r2SCAN meta-GGA predicts that the (11-20) surface of Cs3Rb3Bi2 in P3m1 (6.4 Å film) has an electron affinity of 1.61 eV.
HSE06 hybrid DFT gives neutral Cu on the Se site (site 2 of 2) in Cu2ZnSiSSe3 in P1 (40-atom cell) a computed gap between filled and empty levels of 0.000 eV.
optB88-vdW predicts that the (100) surface of Ca2B2SiO7 in P-421m (10.6 Å film) has an ionization potential of 6.25 eV.
DFT-LDA gives a Sb-on-S substitution (site 2 of 4) in In3Ga5Se4S4 in P1 (1 in 8) (remark: doubtful: it includes the strain energy of another functional's geometry) a substitution energy of 2.17 eV.
SG4 predicts that rubidium magnesium iron hydride (Rb2MgFeH6) in P-3m1 has a volume of 14.7 Å³/atom.
HSE06 hybrid DFT gives a Ga-on-Li substitution in ilmenite-type LiNbO3 in R-3 (1 in 8) a computed widest gap near the Fermi level of 3.108 eV and a computed gap between filled and empty levels of 2.412 eV. As measured, undoped LiNbO3 (R3c) has a band gap of 4.0 eV (approximate).
DFT (PBEsol) predicts that Rb2AsOF5 in I4mm has a shear modulus (Hill average) of 7.77 GPa, a Young's modulus (Hill average) of 20.35 GPa, an elastic constant C11 of 29.14 GPa, an elastic constant C12 of 12.31 GPa and an elastic constant C13 of 12.71 GPa.
r2SCAN meta-GGA gives a (10-10) slab of intermetallic MnNi5 in P-62m (7.4 Å film) a mean distance to the nearest neighbour of 2.423 Å, a distance between the film's outermost nuclei of 6.118 Å and a shortest distance between two atoms of 2.407 Å.